DFT results

With transition-state theory on rev-vdW-DF2//r2SCAN+rVV10, we obtain for the reaction [C4H9S]* + Hf(NMe2)4 → NMe2* + [C4H9S]Hf(NMe2)3 (Hf(NMe2)4 = tetrakis(dimethylamido)hafnium) at a full inhibitor layer of butanethiol (bound by BuSH → C4H9S* + H*; 0.7 per nm²) on dried a-SiO$_2$ with strained, exposed Si sites and 1.4 free OH/nm² (10 Pa gas pressure, 1.45 nm² cell) (remark: not checked against measurements; an unconfirmed saddle; one patch of a glass that a learned potential made; the slab has a lower form; with estimated vibrations) a common logarithm of the forward reaction rate coefficient (per second, from the adsorbed state) at 250 °C of -1.6.
With r2SCAN+rVV10 on rev-vdW-DF2 geometries, we obtain for an ordered monolayer of the alkyne C14H26 (R-C≡CH → RCC* + ½ H2, R = dodecyl) on clean Cu(100) single-crystal surface (areal density 5.26 nm⁻², 2-molecule supercell) (remark: not checked against measurements) a reaction energy per molecule relative to the uncoated surface and gas-phase molecules (negative = favorable) of -2.28 eV and a substrate work function before coating of 4.66 eV.
Calculations on the bond scission of adsorbed SiBr$_2$N(CH$_3$)$_2$ that gives N(CH$_3$)$_2$* and SiBr$_2$* on Si-terminated MoSi$_2$(112) with the tetragonal crystal structure with rev-vdW-DF2 yield a N-Si separation at the saddle point for the dissociating bond of 2.70 Å, a transition-state imaginary-mode wavenumber with immobile slab atoms, sign dropped of 40 1/cm, a net QTAIM charge on the adsorbate in the transition state of -0.70 e and a zero-point vibrational energy correction to the forward reaction barrier of -0.05 eV.
Calculations on an O atom (bonded to 1 In and 3 Zn; 3.64 Å from the defect) at an O vacancy (charge +2; the missing O was bonded to 2 In and 1 Ga; nearest metals In at 2.2 Å, Ga at 2.5 Å, Zn at 3.2 Å, Zn at 3.3 Å and In at 3.3 Å) in In-Ga-Zn oxide (amorphous, 5:1:6 metal atomic ratio) with DFT (r2SCAN) (remark: not checked against measurements; a learned potential made the glass; includes a lasting rearrangement of the glass; without the cell's charged background, about 0.2 eV higher per unit of positive charge; with the core hole its sign may differ) yield an initial-state ΔBE(O 1s) vs. the O mean in the defect-free film of 0.08 eV and a ΔE$_B$(O 1s, initial state) with respect to the same site in the defect-free cell of 0.02 eV.
Calculations on Si2H6 adsorbed on 4H-SiC(0001), with one OH on each top Si atom (coverage 1.02 per nm², intact) with r2SCAN+rVV10 (remark: an idealized termination; some Bader basins are ill defined) yield a sum of the net atomic Bader charges over the adsorbate of 0.02 e.
With LAK on r2SCAN geometries, we obtain for a Ga atom (bonded to 4 O; to 5 O without the defect; 3.81 Å from the defect) at an O vacancy holding one H (charge -1; as H on metal; the missing O was bonded to 1 In and 2 Ga; nearest metals Ga at 1.6 Å, In at 2.3 Å, Ga at 2.6 Å, Zn at 3.5 Å and Ga at 3.5 Å) in reduced-density amorphous InGaZnO$_4$ (ρ = 5.53 g cm⁻³) (remark: such values missed their lab check; a learned potential made the glass; metals trap two of the electrons, and in HSE06 such forms are almost never as stable as charge +1; includes a lasting rearrangement of the glass) a gallium-71 quadrupolar coupling C_Q of -16.8 MHz.
With DFT-LDA, we obtain for wurtzite ZnO with Be on 8.33% of the cation sites (stress-free, one quasi-random Zn44Be4O48 cell, single domain) (remark: the same calculation in r2SCAN+rVV10 missed its lab check) a piezoelectric modulus d$_{33}$ of 10.3 pm/V, a piezoelectric modulus d$_{31}$ of -5.2 pm/V, a piezoelectric modulus d$_{15}$ of -12.3 pm/V and an effective thin-film piezoelectric constant d33,f, clamped in plane, along c of 5.10 pm/V.
With PW6B95-D3(BJ)//ωB97X-D3(BJ), we obtain for the gas-phase ligand exchange TaF5 + AlH3 → TaHF4 + AlH2F (remark: not checked against measurements) an enthalpy change from reactants to products at 298 K of -17.7 kJ mol⁻¹.
Calculations on the reaction HfCl4 → HfCl3* + Cl* at a full inhibitor layer of bis(dimethylamino)dimethylsilane (bound by SiMe2(NMe2)2 → SiC6H17N2* + ½ H2; 1.2 per nm²), less one molecule per cell, on clean (111) facet of Pt (1.67 nm² of surface per supercell) with r2SCAN+rVV10 (remark: not checked against measurements; an unconfirmed saddle) yield an apparent activation energy relative to the separated reactants of -2.02 eV, an activation barrier from the adsorbed state of 0.46 eV and an inhibitor-induced shift in transition-state energy (inhibited minus uninhibited surface, each at its best site) of -0.34 eV.
Calculations on the reaction Si-H + H2O → Si-OH + H2 of one molecule with one Si-H bond in amorphous hydrogenated silicon nitride (SiN:H) with 20 atomic percent hydrogen (simulation cell Si$_{44}$N$_{62}$H$_{26}$) (for the bond with the lowest-energy transition state found) with rev-vdW-DF2 on r2SCAN+rVV10 geometries (remark: barely checked against measurements; the glass is a bond-switching model; probably about 0.2 eV too low, to judge by coupled cluster on molecules) yield an activation energy relative to the molecule's lowest-energy state next to the bond of 0.47 eV.
Calculations on an In atom (neighbours O at 2.12, 2.16, 2.17, 2.20 and 2.33 Å; H at 1.90 Å; nearest metal In at 3.21 Å; 1.9 Å from the defect) at an O vacancy holding two H (charge 0; as two H on metals; the missing O was bonded to 4 In; nearest metals In at 2.0 Å, In at 2.2 Å, In at 2.3 Å, In at 2.6 Å and In at 3.7 Å) in a-In$_2$O$_3$ with LAK ΔSCF on r2SCAN geometries (remark: not checked against measurements; a learned potential made the glass) yield a core-electron binding energy shift ΔCEBE of In 3d from the In mean in the defect-free film of 0.13 eV.
Calculations on an unsupported 8-cation-layer HfO$_2$ (100) slab cleaved from the tetragonal P42/nmc phase (Miller indices referred to a 3.6 × 3.6 × 5.2 Å cell, NH substituted for O, 3 per 37 Å² surface cell on each side) with HSE06 on r2SCAN+rVV10 geometries (remark: not checked against measurements) yield a ΔE$_{bulk}$ of the parent phase relative to the m-phase (P21/c) of 154.7 meV per cation.
Calculations on the gas-phase reaction Cr(Me-amd)3 → Cr(Me-amd)2 + Me-amd (Me-amd: N,N'-dimethylacetamidinato) with PBE0-D3(BJ) yield a length of the Cr-N bond to the dissociating ligand before dissociation of 2.039 Å, a total Mayer-Wiberg bond order to the leaving ligand of 0.83, a total Bader charge of the departing ligand in the reactant complex of -0.60 e and a D$_e$ to unrelaxed fragments of 414 kJ mol⁻¹.
With PBEsol ΔSCF on r2SCAN geometries, we obtain for a Sn-vacancy complex in diamond cubic Si (charge -2, atom: Si with 3 Si at 2.35 to 2.39 Å and 1 Sn at 2.81 Å, 2.3 Å from the defect) (remark: such values missed their lab check; one k-point can split like atoms by about 0.3 eV; the frozen core may make Si's shifts 10 to 20% too large) a Si 2p core-level binding energy shift from the defect-free crystal of -0.99 eV.
Calculations on an O atom (neighbours Ga at 1.86 Å (which has 3 O), Ga at 1.88 Å (4 O), Ga at 1.90 Å (5 O); 2.98 Å from the defect) at an O vacancy (charge +1; the missing O was bonded to 4 Ga; nearest metals Ga at 1.8 Å, Ga at 2.2 Å, Ga at 2.2 Å, Ga at 2.3 Å and Ga at 3.4 Å) in a-Ga$_2$O$_3$ with HSE06 on r2SCAN geometries (remark: not checked against measurements; a learned potential made the glass; this form is never the stable one in HSE06) yield an isotropic component of the ¹⁷O hyperfine tensor of -38.8 MHz, a ¹⁷O hyperfine principal value (smallest in magnitude) of -27.6 MHz, an intermediate-magnitude principal value of the ¹⁷O hyperfine tensor of -27.9 MHz and a ¹⁷O hyperfine principal value (largest in magnitude) of -60.9 MHz.
With scalar-relativistic r2SCAN, we obtain for an isolated neutral Cd–Ba atom pair (sign convention: + for a positive Ba end, state: lowest found) a dipole moment μ at an interatomic distance of 1.4 Å of 7.29 D, a dipole moment μ at an interatomic distance of 1.5 Å of 7.65 D, a dipole moment μ at an interatomic distance of 1.6 Å of 7.83 D, a dipole moment μ at an interatomic distance of 1.8 Å of 7.89 D, a dipole moment μ at an interatomic distance of 2 Å of 7.83 D and a dipole moment μ at an interatomic distance of 2.2 Å of 7.78 D.